With r2SCAN meta-GGA, we obtain for LaMnOSe2 (space group C2/m) a √⟨u²⟩ per Cartesian component for La at 298 K of 0.081 Å, a √⟨u²⟩ per Cartesian component for Mn at 298 K of 0.088 Å, a √⟨u²⟩ per Cartesian component for O at 298 K of 0.093 Å and a √⟨u²⟩ per Cartesian component for Se at 298 K of 0.094 Å.
With r2SCAN+rVV10, we obtain for CrPSe2S2 (space group C2/m) a √⟨u²⟩ per Cartesian component for Cr at 298 K of 0.095 Å, a √⟨u²⟩ per Cartesian component for P at 298 K of 0.097 Å, a √⟨u²⟩ per Cartesian component for Se at 298 K of 0.099 Å and a √⟨u²⟩ per Cartesian component for S at 298 K of 0.116 Å.
Calculations on NiPt3Si4 (space group P21/m) with r2SCAN meta-GGA yield a √⟨u²⟩ per Cartesian component for Ni at 298 K of 0.078 Å, a √⟨u²⟩ per Cartesian component for Pt at 298 K of 0.068 Å and a √⟨u²⟩ per Cartesian component for Si at 298 K of 0.073 Å.
Calculations on Ru4Al3B2 (space group P4/mmm) with r2SCAN meta-GGA yield a √⟨u²⟩ per Cartesian component for Ru at 298 K of 0.054 Å, a √⟨u²⟩ per Cartesian component for Al at 298 K of 0.067 Å and a √⟨u²⟩ per Cartesian component for B at 298 K of 0.070 Å.
With r2SCAN+U, we obtain for Ba4FeTi2O10 (space group Cmce) a √⟨u²⟩ per Cartesian component for Ba at 298 K of 0.087 Å, a √⟨u²⟩ per Cartesian component for Fe at 298 K of 0.065 Å, a √⟨u²⟩ per Cartesian component for Ti at 298 K of 0.067 Å and a √⟨u²⟩ per Cartesian component for O at 298 K of 0.095 Å.
With r2SCAN+rVV10, we obtain for Rb2S2 (space group Immm) a √⟨u²⟩ per Cartesian component for Rb at 298 K of 0.172 Å and a √⟨u²⟩ per Cartesian component for S at 298 K of 0.172 Å.
Calculations on MgZnGe2O6 (space group C2/c) with r2SCAN meta-GGA yield a √⟨u²⟩ per Cartesian component for Mg at 298 K of 0.075 Å, a √⟨u²⟩ per Cartesian component for Zn at 298 K of 0.087 Å, a √⟨u²⟩ per Cartesian component for Ge at 298 K of 0.065 Å and a √⟨u²⟩ per Cartesian component for O at 298 K of 0.080 Å.
Calculations on 6R-CaSi2 (space group R-3m) with r2SCAN meta-GGA yield a √⟨u²⟩ per Cartesian component for Ca at 298 K of 0.094 Å and a √⟨u²⟩ per Cartesian component for Si at 298 K of 0.084 Å.
Calculations on ZnBeO2 (space group I-42d) with r2SCAN meta-GGA yield a √⟨u²⟩ per Cartesian component for Zn at 298 K of 0.073 Å, a √⟨u²⟩ per Cartesian component for Be at 298 K of 0.071 Å and a √⟨u²⟩ per Cartesian component for O at 298 K of 0.067 Å.
With r2SCAN+rVV10, we obtain for KAs4O6Br (space group P6/mmm) a √⟨u²⟩ per Cartesian component for K at 298 K of 0.171 Å, a √⟨u²⟩ per Cartesian component for As at 298 K of 0.107 Å, a √⟨u²⟩ per Cartesian component for O at 298 K of 0.130 Å and a √⟨u²⟩ per Cartesian component for Br at 298 K of 0.164 Å.
With r2SCAN+U, we obtain for MgTiW(PO4)3 (space group Cc) a √⟨u²⟩ per Cartesian component for Mg at 298 K of 0.097 Å, a √⟨u²⟩ per Cartesian component for Ti at 298 K of 0.072 Å, a √⟨u²⟩ per Cartesian component for W at 298 K of 0.063 Å, a √⟨u²⟩ per Cartesian component for P at 298 K of 0.069 Å and a √⟨u²⟩ per Cartesian component for O at 298 K of 0.099 Å.
With r2SCAN meta-GGA, we obtain for KBeF3 (space group P212121) a √⟨u²⟩ per Cartesian component for K at 298 K of 0.154 Å, a √⟨u²⟩ per Cartesian component for Be at 298 K of 0.127 Å and a √⟨u²⟩ per Cartesian component for F at 298 K of 0.163 Å.
With r2SCAN meta-GGA, we obtain for CaMg2(PO4)2 (space group P-3) a √⟨u²⟩ per Cartesian component for Ca at 298 K of 0.093 Å, a √⟨u²⟩ per Cartesian component for Mg at 298 K of 0.091 Å, a √⟨u²⟩ per Cartesian component for P at 298 K of 0.082 Å and a √⟨u²⟩ per Cartesian component for O at 298 K of 0.113 Å.
Calculations on Zr2Pd2InBi (space group I-42d) with r2SCAN meta-GGA yield a √⟨u²⟩ per Cartesian component for Zr at 298 K of 0.071 Å, a √⟨u²⟩ per Cartesian component for Pd at 298 K of 0.075 Å, a √⟨u²⟩ per Cartesian component for In at 298 K of 0.076 Å and a √⟨u²⟩ per Cartesian component for Bi at 298 K of 0.073 Å.
Calculations on Zr2Pt2GaBi (space group I-42d) with r2SCAN meta-GGA yield a √⟨u²⟩ per Cartesian component for Zr at 298 K of 0.066 Å, a √⟨u²⟩ per Cartesian component for Pt at 298 K of 0.068 Å, a √⟨u²⟩ per Cartesian component for Ga at 298 K of 0.078 Å and a √⟨u²⟩ per Cartesian component for Bi at 298 K of 0.068 Å.
With r2SCAN meta-GGA, we obtain for ordered Mg0.5Zn0.5Ag (space group Fm-3m) a √⟨u²⟩ per Cartesian component for Mg at 298 K of 0.120 Å, a √⟨u²⟩ per Cartesian component for Ag at 298 K of 0.121 Å and a √⟨u²⟩ per Cartesian component for Zn at 298 K of 0.113 Å.
Calculations on tau7-Fe2Al3Si3 with r2SCAN meta-GGA yield a √⟨u²⟩ per Cartesian component for Fe at 298 K of 0.056 Å, a √⟨u²⟩ per Cartesian component for Al at 298 K of 0.085 Å and a √⟨u²⟩ per Cartesian component for Si at 298 K of 0.079 Å.
Calculations on SrGe2P2 (space group R-3m) with r2SCAN+rVV10 yield a √⟨u²⟩ per Cartesian component for Sr at 298 K of 0.091 Å, a √⟨u²⟩ per Cartesian component for Ge at 298 K of 0.095 Å and a √⟨u²⟩ per Cartesian component for P at 298 K of 0.086 Å.
Calculations on Gd2Zr2O7 (space group Fd-3m) with r2SCAN meta-GGA yield a √⟨u²⟩ per Cartesian component for Gd at 298 K of 0.094 Å, a √⟨u²⟩ per Cartesian component for Zr at 298 K of 0.062 Å and a √⟨u²⟩ per Cartesian component for O at 298 K of 0.085 Å.
With r2SCAN meta-GGA, we obtain for CaLu2O4 (space group Pnma) a √⟨u²⟩ per Cartesian component for Ca at 298 K of 0.087 Å, a √⟨u²⟩ per Cartesian component for Lu at 298 K of 0.063 Å and a √⟨u²⟩ per Cartesian component for O at 298 K of 0.081 Å.
Calculations on Bi3Al5S12 (space group Ia-3d) with r2SCAN meta-GGA yield a √⟨u²⟩ per Cartesian component for Bi at 298 K of 0.143 Å, a √⟨u²⟩ per Cartesian component for Al at 298 K of 0.093 Å and a √⟨u²⟩ per Cartesian component for S at 298 K of 0.091 Å.
With r2SCAN meta-GGA, we obtain for GeSi7 (space group P-43m) a √⟨u²⟩ per Cartesian component for Ge at 298 K of 0.077 Å and a √⟨u²⟩ per Cartesian component for Si at 298 K of 0.078 Å.
With r2SCAN+rVV10, we obtain for K6Na3AlSb4 (space group P63/mmc) a √⟨u²⟩ per Cartesian component for K at 298 K of 0.160 Å, a √⟨u²⟩ per Cartesian component for Na at 298 K of 0.167 Å, a √⟨u²⟩ per Cartesian component for Al at 298 K of 0.121 Å and a √⟨u²⟩ per Cartesian component for Sb at 298 K of 0.130 Å.
Calculations on Cu8Ga2Al (space group C2/m) with r2SCAN meta-GGA yield a √⟨u²⟩ per Cartesian component for Cu at 298 K of 0.085 Å, a √⟨u²⟩ per Cartesian component for Ga at 298 K of 0.083 Å and a √⟨u²⟩ per Cartesian component for Al at 298 K of 0.082 Å.
With r2SCAN+U, we obtain for Li8CoO6 (space group P63cm) a √⟨u²⟩ per Cartesian component for Li at 298 K of 0.105 Å, a √⟨u²⟩ per Cartesian component for Co at 298 K of 0.069 Å and a √⟨u²⟩ per Cartesian component for O at 298 K of 0.083 Å.
Calculations on CoMnO3 (space group R-3) with r2SCAN+U yield a √⟨u²⟩ per Cartesian component for Co at 298 K of 0.066 Å, a √⟨u²⟩ per Cartesian component for Mn at 298 K of 0.054 Å and a √⟨u²⟩ per Cartesian component for O at 298 K of 0.068 Å.
Calculations on HfFeRuGe (space group F-43m) with r2SCAN meta-GGA yield a √⟨u²⟩ per Cartesian component for Hf at 298 K of 0.053 Å, a √⟨u²⟩ per Cartesian component for Fe at 298 K of 0.061 Å, a √⟨u²⟩ per Cartesian component for Ru at 298 K of 0.054 Å and a √⟨u²⟩ per Cartesian component for Ge at 298 K of 0.064 Å.
Calculations on TiMnPtAl (space group F-43m) with r2SCAN meta-GGA yield a √⟨u²⟩ per Cartesian component for Ti at 298 K of 0.057 Å, a √⟨u²⟩ per Cartesian component for Mn at 298 K of 0.057 Å, a √⟨u²⟩ per Cartesian component for Pt at 298 K of 0.054 Å and a √⟨u²⟩ per Cartesian component for Al at 298 K of 0.065 Å.
With r2SCAN+rVV10, we obtain for CuAlP2Se6 (space group R3) a √⟨u²⟩ per Cartesian component for Cu at 298 K of 0.170 Å, a √⟨u²⟩ per Cartesian component for Al at 298 K of 0.117 Å, a √⟨u²⟩ per Cartesian component for P at 298 K of 0.104 Å and a √⟨u²⟩ per Cartesian component for Se at 298 K of 0.117 Å.
With r2SCAN meta-GGA, we obtain for BiMgO(PO4) (space group P21/c) a √⟨u²⟩ per Cartesian component for Bi at 298 K of 0.075 Å, a √⟨u²⟩ per Cartesian component for Mg at 298 K of 0.078 Å, a √⟨u²⟩ per Cartesian component for P at 298 K of 0.067 Å and a √⟨u²⟩ per Cartesian component for O at 298 K of 0.092 Å.
With r2SCAN+rVV10, we obtain for NdTe (space group Fm-3m) a √⟨u²⟩ per Cartesian component for Nd at 298 K of 0.123 Å and a √⟨u²⟩ per Cartesian component for Te at 298 K of 0.105 Å.
With r2SCAN meta-GGA, we obtain for CuFeCr4S8 (space group F-43m) a √⟨u²⟩ per Cartesian component for Cu at 298 K of 0.094 Å, a √⟨u²⟩ per Cartesian component for Fe at 298 K of 0.079 Å, a √⟨u²⟩ per Cartesian component for Cr at 298 K of 0.075 Å and a √⟨u²⟩ per Cartesian component for S at 298 K of 0.078 Å.